formula & symmetry & case & theory & remark & result \\
\hline
amorphous InGaZnO4 & - & Zn atom (bonded to 4 O; 3.71 Å from the defect) at an O vacancy holding two H (charge +2; as one H on metal and a hydroxyl; the missing O was bonded to 3 In and 1 Ga; nearest metals In at 2.1 Å, In at 2.2 Å, Ga at 2.3 Å, In at 2.4 Å and Ga at 3.4 Å) & HSE06 on r2SCAN geometries & such values missed their lab check; a learned potential made the glass & ⁶⁷Zn C_Q 16.8 MHz \\
gas-phase EI fragmentation pathway YI$_2$ + e⁻ → YI + I⁺ + 2e⁻ & - & - & PBE0-D3(BJ)//ωB97X-D3(BJ) & not checked against measurements; includes a large, rough spin-orbit shift & thermochemical threshold E$_{th}$(0 K) 14.15 eV \\
polar orthorhombic (Pca21) ZrO2 with Pb on 9.38% of the cation sites and compensating vacancies on 4.69% of the O sites & - & stress-free, one quasi-random Zr29Pb3O61 cell & r2SCAN+rVV10 & - & mean static k value at fixed strain 27.5; low-frequency dielectric constant along [100], the long axis, at constant strain 23.4; strain-clamped static dielectric constant ε$_{bb}$ 26.4; static dielectric constant parallel to the polarization axis c at constant strain 32.7 \\
amorphous HfOF2 & - & reaction Hf* + 4 F* + 4 HCl(g) → Hf vacancy + HfCl4(g) + 4 HF(g) at a top Hf atom (originally bonded to 6 F), 1.39 nm² cell & rev-vdW-DF2//r2SCAN+rVV10 & r2SCAN+rVV10 missed its lab check on which materials etch; one site of one small amorphous model & overall reaction energy per atom removed 3.09 eV \\
c-Si & - & selenium–nitrogen defect pair (Se$_\text{Si}$–N$_\text{i}$), defect charge +1, Cs point symmetry & PBEsol at r2SCAN's lattice & - & mean bond length d_N–Si from the defect N to its 3 nearest Si atoms (64-atom host supercell, 1×1×1 k-mesh) 1.743 Å \\
SiI$_4$ adsorbed on the (10$\bar{1}$2) facet of TaSi$_2$ with Si as the terminating layer & - & - & r2SCAN+rVV10//rev-vdW-DF2 & the same calculation in rev-vdW-DF2 missed its lab check; some starts fell apart, so it may be short-lived & E$_{ads}$ (negative if bound) -0.75 eV; reaction energy to form it from the gases HI, SiH$_4$ and H$_2$ -3.51 eV \\
ZrO$_2$ in the polar orthorhombic Pca2_1 phase & - & (111) film with ε$_{xx}$ = ε$_{yy}$ = 0% in the film plane, monodomain, index 1 for the long axis, index 3 for the polarization direction relative to fluorite & DFT-PBEsol & not checked against measurements & effective d$_{33}$ of a film clamped by its substrate, along the film normal -2.19 pm/V \\
amorphous In-Ga oxide (In:Ga = 1:1) & - & In atom (bonded to 6 O; 2.82 Å from the defect) at interstitial H (charge -1; as a hydroxyl; nearest metals In at 2.6 Å, In at 2.7 Å, Ga at 2.8 Å, In at 2.8 Å and In at 3.0 Å) & HSE06 on r2SCAN geometries & such values missed their lab check, which had only other elements; a learned potential made the glass; the structure isn't a minimum in HSE06; metals trap two of the electrons, and in HSE06 such forms are almost never as stable as charge +1; includes a lasting rearrangement of the glass & ¹¹⁵In nuclear quadrupole coupling constant (C_Q) -166 MHz \\
amorphous SiO2 & - & reaction Si-O + H2O → Si-OH + H-O of one molecule with one Si-O bond, at one 1.63 Å bond picked as typical, with the attacked Si bonded to 4 O, and the leaving O to 2 Si at an angle of 126° to the bond, in the product & r2SCAN+rVV10 & a learned potential made the glass & Si(attacked)–O(leaving) distance 3.34 Å; distance from the molecule-derived O to the attacked Si site 1.64 Å; distance d(O–H) between the molecule's O and the H being transferred 1.64 Å; O···H distance (leaving atom to transferred atom) 0.98 Å \\
chlorine incorporated in place of oxygen in an amorphous In-Zn-O network (In-to-Zn ratio of 5 to 1) & - & at an O site with original In–O bond lengths of 2.04, 2.07 and 2.11 Å & HSE06 (relaxed in HSE06) & a learned potential made the glass; not checked against measurements; one site in one model & energy change on filling the oxygen vacancy from ½Cl$_2$ (charge 0 before and +1 after, Fermi level at the conduction band edge, negative if favourable) -1.87 eV; energy change on filling the oxygen vacancy from ½Cl$_2$ (charge +2 before and +1 after, Fermi level at the conduction band edge, negative if favourable) -1.75 eV \\
RuAl$_6$ & #63 & - & RPBE//rev-vdW-DF2 & has imaginary modes & E$_{form}$ -0.32 eV/atom \\
H-covered 4H-SiC(0001) with bilayer steps & - & reaction SiHCl(g) + H* → SiH2Cl* (insertion in a surface bond) at a surface C atom at a step's edge, 2.62 nm² cell & transition-state theory on HSE06-D3(BJ)//r2SCAN+rVV10 & not checked against measurements & log10 r (r in s⁻¹ per free site), from the gas phase at 1 Torr and 1100 °C -0.9; log10 r (r in s⁻¹ per free site), from the gas phase at 1 Torr and 1350 °C -0.3; log10 r (r in s⁻¹ per free site), from the gas phase at 1 Torr and 1600 °C 0.1; log10(k/s⁻¹) from the adsorbed state at 1100 °C 7.1; log10(k/s⁻¹) from the adsorbed state at 1350 °C 8.0; log10(k/s⁻¹) from the adsorbed state at 1600 °C 8.7 \\